{"compound": "Cu3VO4 (copper(I) orthovanadate)", "space_group": "No. 121", "system": "(001) facet, a half-occupied layer of Cu termination above 2 O", "method": "r²SCAN", "outer atoms move out from slab middle (Cu) [Å]": -0.78}
{"compound": "FeMn2", "space_group": "No. 15", "system": "(110) facet, Mn termination above Mn and Fe", "method": "r²SCAN", "work function [eV]": 3.66}
{"compound": "orthorhombic lanthanum orthotantalate", "system": "F-for-O substitution (F(O)), Wyckoff position 4a (0, 0.34, 0.78)", "method": "r²SCAN with HSE06 band edges", "remark": "further charges may be stable; The perfect crystal gains by a distortion that a defect or a carrier set off in another calculation, so it is probably unstable at 0 K, and these numbers are for the undistorted form", "unpaired electrons (charge +1)": 0.00, "unpaired electrons (charge 0)": 1}
{"compound": "PdSe2O5", "space_group": "C2/c", "system": "self-trapped electron", "method": "r²SCAN+rVV10", "trapping energy [eV]": 0.21, "level below conduction band [eV]": 0.82, "distortion energy [eV]": 0.61, "hopping barrier [eV]": 0.10}
{"compound": "SrSiTeO6", "space_group": "No. 149", "system": "(11-22) facet, O termination above O", "method": "r²SCAN", "surface energy [J/m2]": 1.05}
{"compound": "CdSnAsP", "space_group": "No. 122", "system": "chemically disordered alloy", "method": "r²SCAN+rVV10", "mixing energy [meV/atom]": 3.2, "interaction parameter [eV per shared site]": 0.025, "density [g/cm³]": 5.27, "volume above Vegard's law [%]": -0.1}
{"compound": "ZnSe (zinc monoselenide)", "system": "Cr hopping between interstitial positions, +1 charge state, unpaired electrons: 5", "method": "r²SCAN", "migration barrier (in all three dimensions) [eV]": 0.37}
{"compound": "mawsonite SnFe2Cu6S8", "system": "(111) facet, Cu2FeSnS4 termination above Cu4FeS4", "method": "r²SCAN", "work function [eV]": 5.49}
{"compound": "La3InTe2", "space_group": "Immm", "system": "(011) surface, ending in half a plane of La over Te, La and In", "method": "r²SCAN+rVV10", "tensile surface stress averaged over directions [N/m]": 0.2}
{"compound": "Sn3Ce", "space_group": "No. 221", "system": "(110) facet, a half-occupied layer of Sn termination above CeSn", "method": "r²SCAN", "surface energy [J/m2]": 0.71}
{"compound": "Nb0.25V0.75Al3", "space_group": "No. 139", "system": "chemically disordered alloy", "method": "r²SCAN", "mixing energy [meV/atom]": 6.4, "interaction parameter [eV per shared site]": 0.137, "density [g/cm³]": 4.00, "volume above Vegard's law [%]": 0.2}
{"compound": "Ca5VO6", "space_group": "C2/m", "method": "r²SCAN+U", "energy of formation [eV/atom]": -3.08}
{"compound": "W2InScO8", "space_group": "No. 164", "system": "(01-12) facet, O termination above O, from the bulk band edges", "method": "HSE06", "ionization energy [eV]": 7.50}
{"compound": "MoCoSr2O6", "space_group": "No. 2", "system": "(10-1) facet, a half-occupied layer of Co termination above SrO2", "method": "r²SCAN+U", "calculated gap at face [eV]": 1.77}
{"compound": "m-hafnium(IV) oxide", "system": "Ti–N complex (Ti(Hf)–N(i))", "method": "HSE06", "remark": "Ti_Hf–N_i can rearrange into a lower defect; N_i can rearrange into a lower defect", "binding energy (positive if they attract) (Fermi level at mid-gap) [eV]": 0.39, "binding energy (positive if they attract) (between neutral defects) [eV]": 0.35}
{"compound": "Cu2Si0.75Ge0.25Se3", "space_group": "No. 9", "system": "chemically disordered alloy", "method": "HSE06", "calculated gap bowing [eV]": 0.72}
{"compound": "titanite-type AlCaSiO4F", "system": "(100) facet, O termination above O and CaAlSiF", "method": "r²SCAN", "filled surface states above valence top [eV]": 0.56, "empty surface states below conduction bottom [eV]": 0.48, "tensile surface stress averaged over directions [N/m]": 2.3}
{"compound": "NiAs-type PtBi", "space_group": "P63/mmc", "system": "dilute Al solute", "method": "r²SCAN", "remark": "it replaces Bi", "heat of solution at saturation [eV]": 1.01, "change of volume [Å³ per solute atom]": -11.6}
{"compound": "C2H8Cl2CuN4", "space_group": "C2/c", "system": "(001) surface, ending in H (out of H3N) over half a plane of H, half a plane of C2H4, half a plane of H, CN, Cl, H2N (out of H3N) and HN", "method": "r²SCAN+rVV10", "moment within spheres of topmost atoms (Cu) [μB]": 0.55}
{"compound": "CuAu-ordered Ga0.5Al0.5As", "system": "As-on-Al antisite (As(Al))", "method": "HSE06", "emission width at 300 K (hole capture at charge 0) [eV]": 0.21}
{"compound": "NbGaBa2O6", "space_group": "No. 225", "system": "interstitial O (O(i)), at the chemical potential limit most favorable to the defect", "method": "r²SCAN with HSE06 band edges", "remark": "further charges may be stable", "formation energy with Fermi level at valence band top (charge +1) [eV]": 2.29, "formation energy with Fermi level at valence band top (charge 0) [eV]": 3.21, "formation energy with Fermi level at valence band top (charge -1) [eV]": 6.50, "formation energy with Fermi level at valence band top (charge -2) [eV]": 9.77}
{"compound": "tetradymite (Bi2Te2S)", "system": "Bi hopping between interstitial positions, ion charge: 3, path: the easiest", "method": "r²SCAN+rVV10 on a learned potential's paths", "migration barrier [eV]": 1.20}
{"compound": "In2MoO10Te2", "space_group": "No. 14", "system": "Te-on-In antisite (Te(In)), site multiplicity 4, Wyckoff letter e, coordinates 0.18 0.74 0.13", "method": "HSE06", "transition level above valence band (+3/+1) [eV]": 1.38, "transition level below conduction band (+3/+1) [eV]": 2.54}
{"compound": "AlN (aluminium nitride)", "system": "Sb hopping between interstitial positions, -1 charge state", "method": "r²SCAN", "remark": "r2SCAN's barrier changed by +0.52 eV from the smaller supercell to the larger, so it may not be converged in the cell's size", "migration barrier (within the (0 0 1) plane) [eV]": 2.15, "upper bound on the migration barrier (in all three dimensions) [eV]": 2.23}